Computed values

Within PBEsol ΔSCF on r²SCAN geometries, Sb on Ga's site in zinc-blende GaAs (F-43m) (charge +2, atom: As with 3 Ga at 2.50 Å and 1 Sb at 2.62 Å, 2.6 Å from the defect) (remark: such values missed their lab check; one k-point can split like atoms by about 0.3 eV; less sure, as charge may have moved towards the hole) is found to have a binding-energy shift of the As 3d photoemission peak from its position in the defect-free material of 0.91 eV.
Within HSE06 ΔSCF on r²SCAN geometries, substitutional Al neighboring substitutional As in diamond cubic silicon (charge 0, atom: As with 3 Si at 2.40 Å and 1 Al at 2.48 Å, part of the defect) (remark: such values missed their lab check; one k-point can split like atoms by about 0.3 eV) is found to have an As 3d XPS chemical shift vs. As on the Si site (q = +1) of -0.69 eV.
Si replacing As in zinc blende boron arsenide (charge -1, atom: As with 4 B at 2.07 Å, 3.4 Å from the defect) was studied in HSE06 ΔSCF on r²SCAN geometries (remark: such values missed their lab check), where its binding-energy shift of the As 3d photoemission peak from its position in the defect-free material equals -0.47 eV.
Within HSE06 ΔSCF on r²SCAN geometries, As replacing Si neighboring Zr replacing Si in α-quartz silica (P3221) (charge +1, atom: As with 4 O at 1.66 to 1.69 Å, part of the defect) (remark: such values missed their lab check) is found to have an As 3d XPS chemical shift vs. As on the Si site (q = +1) of -0.39 eV.